First-principles data

MACE-MPA-0 (machine-learned potential) run on TiV2MoO6 in R3 (remark: doubtful: it relaxed to a cell whose proportions differ from the given one's by over 8%) finished: lowest zone-centre optic mode frequency (negative when imaginary) = 67.65 1/cm
PBEsol run on Pd2AuIn in P4/mmm finished: average DOS within approximately ±0.2 eV of the Fermi level = 0.182 states/eV per atom, average v_F = 6.210 10⁵ m/s, Hill shear modulus = 61.51 GPa, isotropic Young's modulus in the Voigt–Reuss–Hill (VRH) scheme = 164.3 GPa, C11 = 227.5 GPa, C12 = 127.0 GPa
SCAN+rVV10 run on Ca3FeN3 in Cmcm, no. 63 finished: magnetization M = 0.4 μB/atom
vdW-DF-cx run on BaH5RhSr in Imm2, no. 44, -1.2% axial strain in the [100] direction (remark: doubtful) finished: hole effective mass m_h* harmonically averaged over directions = 1.581 mₑ
LDA run on Ge2N2O in Imm2, no. 44, (100)-plane biaxial strain: +1% finished: CBM effective mass = 0.36 mₑ
B3LYP run on BAl4AsSb4 in Imm2 finished: calculated lowest direct bandgap = 0.980 eV
WC run on Ag3LiSc4 in P4/mmm, no. 123 finished: average DOS within approximately ±0.2 eV of the Fermi level = 0.957 states/eV per atom
rVV10 run on C8H8Br4 in P21/c, no. 14, at 2 gigapascals (remark: without LO-TO splitting) finished: ω_max(Γ) = 3042 1/cm
revTPSS run on Co4NbW in F-43m, no. 216 finished: magnetization M = 0.9 μB/atom
HSE06 run on Cs2HfNa2S4 in C222, no. 21 finished: ΔH_f = -1.5 eV/atom
PBEsol run on Ge2SSe2Sn in Imm2, no. 44 (remark: doubtful: it relaxed to a cell whose proportions differ from the given one's by over 8%) finished: volume = 23 Å3/atom
EAM (force field) run on Co2Cu3Pt2 in I4mm, no. 107 finished: lowest zone-centre optic mode frequency (negative when imaginary) = 61.00 1/cm
PBEsol run on La4Tl3 in R-3, no. 148 (remark: without LO-TO splitting) finished: ω_max(Γ) = 113 1/cm
PBEsol run on MnFe7 in I4/mmm finished: volume = 11 Å3/atom
HSE03 run on O3-CoNaO2, -1% axial strain in the [1-100] direction finished: calculated electronic band gap = 3.7 eV
r2SCAN-L run on NiAgIr6 in P4/mmm finished: ΔH_f = 0.3 eV/atom